Simulation summary

With harmonic transition-state theory on r2SCAN+rVV10//rev-vdW-DF2, we obtain for the reaction Al(CH3)2F* → Al(CH3)F* + CH3* on Pt(111) (remark: the same calculation in rev-vdW-DF2 missed its lab check on barriers; further bonds break past the saddle) a log10 of the reaction probability per collision from the gas (300 °C) of 0.0.

Calculations on the C impurity in the bcc-W Σ3(110) twist GB (one segregated atom for every 0.85 nm² of boundary) with RPBE (remark: the same calculation in r2SCAN missed its lab check) yield a segregation energy from an interstitial site in bulk W (negative if bound) (most stable site) of -1.47 eV.

Calculations on the gas-phase dissociative ionization e⁻ + VO(OEt)3 → VO(OEt)2⁺ + OEt + 2 e⁻ with r2SCAN-D4//ωB97X-D3(BJ) (remark: not checked against measurements; a structure keeps a stray imaginary mode) yield a thermochemical threshold energy at 0 K of 11.37 eV.

With HSE06-D3(BJ)//r2SCAN+rVV10, we obtain for the reaction Ga(C2H5)3(g) + NH2* → NH(Ga(C2H5)2)* + C2H6(g) (exchange with a surface group; the two bonds swap partners) at a surface Al atom on otherwise clean AlN(10-10) (a neighbouring N bears H, 1.23 nm² cell) (remark: not checked against measurements) an adsorption energy before reaction (negative if bound) of -2.43 eV, a reaction energy (from the separated reactants to the separated products) of -1.93 eV, a reaction energy (from the separated reactants to the adsorbed products, before desorption) of -2.25 eV and a desorption energy of the gaseous product of 0.31 eV.

Calculations on a shorted capacitor of polar (Pca21) Hf0.5Zr0.5O2 (001) between Ti-ended TiN(111) electrodes (8 cation planes thick, ordered alloy, rock-salt TiN strained to fit the film, abrupt single-domain model, polarization counted from cubic fluorite, polarized from bottom to top, with one added O atom between cation planes 4 and 5 from the bottom, one per 79 Å², neutral cell, planes counted from the interface that the polarization points away from) with r2SCAN+rVV10 (remark: not checked against measurements; the added atom left the layer that it was put in; the film became distorted at an interface) yield an out-of-plane polar cation-anion offset in cation plane 2 of 0.26 Å, an out-of-plane polar cation-anion offset in cation plane 3 of 0.27 Å, an out-of-plane polar cation-anion offset in cation plane 4 of 0.27 Å, an out-of-plane polar cation-anion offset in cation plane 5 of 0.28 Å, an out-of-plane polar cation-anion offset in cation plane 6 of 0.28 Å and an out-of-plane polar cation-anion offset in cation plane 7 of 0.17 Å.

Calculations on the aqueous conversion of [Fe(C7H4O3)(H2O)4]⁺ (octahedral, sextet, ligand bound by 1 carboxyl O and 1 phenolic O) to [Fe(C7H5O3)(OH)(H2O)4]⁺ (octahedral, sextet, ligand bound by 1 carboxyl O, protonated at phenolic O) (balanced by liquid water; ligand, in any protonation state: salicylate) with r2SCAN-D4/SMD//B3LYP-D4 with no outer waters (remark: not checked against measurements) yield a standard Gibbs energy change at 25 °C of 19.3 kJ/mol.

With ωB97M-V without VV10//ωB97X-D3(BJ), we obtain for gaseous Y(iPr-fmd)3 (name: tris(N,N'-diisopropylformamidinato)yttrium) a dipole moment of 0.01 D.

With RPBE//rev-vdW-DF2, we obtain for Zr(cyclo[CCHCHCHCH])CpCl2 adsorbed on Si-terminated ZrSi2(021) (axes c < a < b) (remark: the same calculation in rev-vdW-DF2 missed its lab check) a formation energy (against Zr(s), CH4(g), HCl(g) and H2(g)) of 8.69 eV.

Calculations on Ru at the grain boundary of a Σ5 (001) twist bicrystal of fcc Ir (on Ir sites, solute coverage 2.71 atoms/nm²) with PBEsol + SOC + Landauer transport (remark: the same calculation in r2SCAN missed its lab check on pure metals' clean boundaries; may not be converged) yield a specific resistance added to the clean boundary's of 0.024 fΩ m², a specific resistance of 0.636 fΩ m², a mean electron reflection probability of 55.0 % and a Landauer conductance per area of 0.8648 ×10¹⁵ S/m².

With r2SCAN+rVV10, we obtain for o-Hf₀.₅Zr₀.₅O₂ (Pca2₁, polar) (in-plane cell vectors of the polar phase's (101) plane scaled by +1% biaxial strain, own orientation of lowest energy, one special quasi-random Hf₁₆Zr₁₆O₆₄ cell) a volume per cation site of 33.89 Å³ and a mean in-plane stress (positive if tensile) of 3.7 GPa.

Calculations on an In atom (neighbours O at 2.08, 2.18, 2.21, 2.28 and 2.31 Å; H at 2.02 Å; nearest metal Zn at 2.96 Å; 2.02 Å from the defect) at an O vacancy with one H 2.0 Å away (charge 0; as H on metal; the missing O was bonded to 2 In and 2 Zn; the metals nearest to the vacant site are In at 2.1 Å, In at 2.2 Å, Zn at 2.2 Å, Zn at 2.4 Å and Zn at 3.4 Å) in a-InGaZnO (In:Ga:Zn = 2:1:1) with LAK on r2SCAN geometries (remark: a learned potential made the glass; it may ionize in a larger cell; this form is never the stable one in HSE06) yield a net s spin on the atom (in its PAW sphere) of 0.008 electrons, a net p spin on the atom (in its PAW sphere) of 0.009 electrons and a net d spin on the atom (in its PAW sphere) of 0.002 electrons.

Calculations on the band of the torsion of OH bonded to Ge (the lower in wavenumber of 2 such; one mode per cell) at the reacting site after the step O-H* + Hf(NEtMe)4 → O-Hf(NEtMe)3* + HNEtMe on OH/H-terminated Ge(100)-(2×1) (one of each per dimer, all OH on the same side of the dimer row) (1.3 nm² surface cell) with GGA-PBEsol (remark: not checked against measurements; the product may have lower forms) yield an infrared intensity (per cell, field normal to the surface) of 1.7 km/mol.

With PBEsol at r2SCAN's lattice, we obtain for the P_{N}-B_{Ga} complex in wurtzite GaN (P6₃mc) (charge 0, Cs symmetry, local vibrational mode: the 2nd highest of 7) (remark: may lie within the host's longitudinal optical band) a harmonic wavenumber of 749 cm-1.

With HSE06, we obtain for C on Si's site next to Zn on Si's site in diamond cubic Si (Fd-3m) (in its lowest form at each charge) a transition level above the valence band top at a hydrostatic volume change of -1.5% (-1/-2) of 0.661 eV, a transition level above the valence band top at a hydrostatic volume change of +1.5% (-1/-2) of 0.675 eV, a transition level above the valence band top at -2% biaxial strain in the (001) plane in the most favourable orientation (-1/-2) of 0.669 eV, a transition level above the valence band top at +2% biaxial strain in the (001) plane in the most favourable orientation (-1/-2) of 0.591 eV, a transition level above the valence band top at -1% strain under uniaxial stress along [110] in the most favourable orientation (-1/-2) of 0.656 eV and a transition level above the valence band top at +1% strain under uniaxial stress along [110] in the most favourable orientation (-1/-2) of 0.649 eV.

With rev-vdW-DF2, we obtain for the band of the bend of OH bonded to Si (mixed with the Si-O stretch of OH bonded to Si; one mode per cell) at the reacting site before the step La-O-H* + Hf(NMe2)4 → La-O-Hf(NMe2)3* + HNMe2 (earlier: LaCp3 binds at O-H and loses Cp as CpH, then H2O replaces the grafted group's Cp with OH, releasing CpH (twice)) on α-cristobalite SiO₂(101) with a single-silanol density of 4.9 nm⁻² (1.6 nm² surface cell) (remark: such values missed their lab check in r2SCAN+rVV10; other bonds also changed, which the equation doesn't show) a harmonic wavenumber of 856 cm-1.

Calculations on the breaking of the Sn-O bond in a cluster model of SnO₂, Sn(OH)F₂-OSn(OH)₃, on reaction with HCl in the aqueous phase (reactants plus 3 explicit H2O, preformed etchant complex conc. 1 M, incoming group attaches to the metal first) with ωB97M-V/SMD//B3LYP-D4 (remark: this method missed its lab check; the change with temperature is unreliable; the metal has fewer neighbors than in many solids, so may react far more easily than its film; the metal may hold too few waters; ωB97M-V's barriers on metals are below measured ones; forms with a further bridge, which can be much lower, were left out) yield a Gibbs energy barrier at 80 °C (largest rise from the reactants or any minimum reached first) of 57.5 kJ/mol and a log10 of the Eyring rate per bond in s⁻¹ (80 °C, 1 mol/L of preassociated etchant) of 4.4.

Calculations on RuCp2 adsorbed on 4H-SiC(000-1), with one H on each top C atom (coverage 1.02 per nm², intact) with HSE06-D3//r2SCAN+rVV10 (remark: not checked against measurements) yield an adsorption energy (negative if bound) of -0.62 eV.

Calculations on a near-interface W vacancy in the amorphous HfO₂/monolayer WS₂ stack (distance 3.1 Å from interface 2 into the WS₂ monolayer, site bonded to 6 S atoms) with r2SCAN+rVV10 (remark: one site in one model; the carrier is trapped on other atoms nearby; the same calculation in HSE06 missed its lab check) yield a transition level above valence band of monolayer WS2 (-1/-2) of 1.06 eV and a transition level above valence band of monolayer WS2 (-2/-3) of 1.57 eV.

With r²SCAN, we obtain for the point defect Auᵢ in ordered Hf₀.₅Zr₀.₅O₂ (P2₁) (atomically ordered alloy) (remark: this charge state isn't settled) a Bader charge of the Au atom (defect charge -3) of -1.03 e.

With PBEsol on r2SCAN geometries, we obtain for Mg on Nb's site in NbC (Fm-3m) (remark: not checked against measurements; the ideal crystal is unstable in this method) a solution energy (against bulk Mg and bulk Nb) of 2.05 eV.

With r²SCAN, we obtain for an O atom (bonded to 3 Ga; 3.33 Å from the defect) at an O vacancy (charge +2; the missing O was bonded to 1 In and 2 Ga; nearest metals Ga at 2.6 Å, In at 2.6 Å, Ga at 2.8 Å, Ga at 3.0 Å and Ga at 3.2 Å) in amorphous In-Ga-Zn oxide (In:Ga:Zn = 1:4:1) (remark: not checked against measurements; a learned potential made the glass; without the cell's charged background, about 0.2 eV higher per unit of positive charge; with the core hole its sign may differ) an initial-state O 1s binding-energy shift (relative to its element's mean in the defect-free film) of -0.27 eV and an initial-state O 1s binding-energy shift (relative to the same atom without the defect) of 0.14 eV.

Calculations on the ligand transfer F* + HCl → Cl* + HF, which hands Cl to a top In atom (originally bonded to 6 F) on InF₃(011̄2) (1.17 nm² supercell) with RPBE//r2SCAN+rVV10 (remark: r2SCAN+rVV10 missed its lab check on barriers; a more strongly bound state lies off this path) yield an overall barrier (largest rise from any state to a later one, desorption included) of 0.38 eV.

Calculations on an ordered monolayer of the alkyne C8H6 (R-C≡CH → RCC* + ½ H2, R = phenyl) on bare Rh(111) (4.6 molecules per nm², 2 per cell) with rev-vdW-DF2 (remark: not checked against measurements) yield a reaction energy per molecule (from the uncoated surface and the gas, negative if favourable) of -2.24 eV, a reaction energy per area (from the uncoated surface and the gas, negative if favourable) of -10.3 eV/nm² and a work function of the uncoated surface of 5.46 eV.

Calculations on a single interstitial Pt atom in a-MoN (largest interstitial voids as initial sites, relaxed, arithmetic mean over sites) with RPBE on r2SCAN geometries (remark: not checked against measurements; a learned potential made the glass; an estimate, as the glass settled further at some sites) yield a solution energy (against bulk Pt) of 0.97 eV.